SnZrO4 (space group #88) | DFT (PBE) (remark: doubtful: the cell and its end members may not have kept one structure) | ΔE_mix vs. P42/nmc ZrO2 and P42/nmc SnO2: -15.14 meV per atom